DFT results

MoKCsOF5 [Imm2, No. 44]
functional: DFT-LDA
maximum atom-resolved spin moment: 0.817 μ_B

Ca2RuIrO6 [C2/m]
functional: M06-SX
remark: doubtful
maximum atom-resolved spin moment: 1.629 μ_B

ordered Hf0.5Zr0.5O2 [P-4m2, No. 115], Ta_Hf, 12.5% Ta doping, +1.2% biaxial strain in the (001) plane
functional: GGA-PBEsol
remark: doubtful
maximum atom-resolved spin moment: 0.509 μ_B

NpBr3 [P63/m, No. 176], (0001) surface, 6.5 Å thick
functional: GGA-PBEsol
maximum atom-resolved spin moment: 3.886 μ_B

Zn5CdO6 [C222, No. 21], N_O (next to 1 Cd and 3 Zn), substitution level 1/12
functional: r²SCAN
remark: doubtful: two programs disagree under PBEsol
maximum atom-resolved spin moment: 0.549 μ_B

HNiOCl [R3m], (010) surface, 6.5 Å film
functional: HISS
remark: doubtful: the result may have an error that comes from the set-up or the analysis
maximum atom-resolved spin moment: 1.737 μ_B

CrAsSe [Pca21, No. 29]
functional: AM05
maximum atom-resolved spin moment: 2.971 μ_B

Rb2Cu2Mn2Te3S [C2]
functional: HLE17
remark: not the ground state
maximum atom-resolved spin moment: 4.426 μ_B

EuVO4 [I41/a]
functional: MS1
maximum atom-resolved spin moment: 5.057 μ_B

Ni6Fe5Ge [Immm, No. 71], (001) surface, 10.5 Å thick
functional: HSE
remark: doubtful: the cells may be in different spin or electronic states, so their differences needn't come from the stated change
maximum atom-resolved spin moment: 3.399 μ_B

FeZr3 [P4/mmm, No. 123], (110) surface, 4.5 Å thick
functional: DFT-LDA
remark: doubtful
maximum atom-resolved spin moment: 0.000 μ_B

MnCu2Zn6 [C2/m], (010) surface, 7.6 Å film
functional: GGA-PBEsol
remark: not the ground state
maximum atom-resolved spin moment: 3.581 μ_B

PdCo6Fe [P3m1, No. 156]
functional: HSE12
maximum atom-resolved spin moment: 3.100 μ_B

palmierite-type V2Sr3O8, Sn_V, 12.5% Sn doping
functional: r²SCAN+rVV10
remark: doubtful: the cell's symmetry or starting geometry may have kept it from a lower structure
maximum atom-resolved spin moment: 0.287 μ_B

RhKF6 [R-3, No. 148], (11-20) surface, 7.5 Å thick
functional: HSE12s
maximum atom-resolved spin moment: 1.286 μ_B

CdCrO6I [P312, No. 149], (11-20) surface, 5.1 Å thick
functional: HSE
remark: not the ground state
maximum atom-resolved spin moment: 0.900 μ_B